HSE06 ΔSCF predicts that a Zr atom (bonded to 7 O at 2.21 to 2.67 Å and 1 Zr at 3.68 Å; 2.0 Å from the defect's centre; 2.4 Å into the amorphous ZrO2 from the interface) at an O vacancy (charge -2; 4.2 Å into the amorphous ZrO2 from the interface) in a stack of amorphous ZrO2 on amorphous Al2O3 (remark: atoms' shifts narrowly missed their lab check; one small model of the interface) has a core-level shift (CLS) of Zr 3d from its mean binding energy inside the pristine (defect-free) amorphous ZrO2 of -2.39 eV.
r2SCAN ΔSCF on HSE06 geometries gives a Zr atom (bonded to 6 O at 2.09 to 2.44 Å and 1 Cl at 2.45 Å; bonded to the added Cl; 1.8 Å into the orthorhombic Hf0.5Zr0.5O2 from the interface) at an O vacancy with added Cl (charge -1; 0.6 Å into the orthorhombic Hf0.5Zr0.5O2 from the interface) in a stack of orthorhombic-phase (100) Hf0.5Zr0.5O2 on top of a-SiO2 (remark: atoms' shifts narrowly missed their lab check; one small model of the interface; the alloy is an ordered stand-in) a Zr 3d core-level shift (CLS) referenced to the same atom in the defect-free cell of -2.02 eV.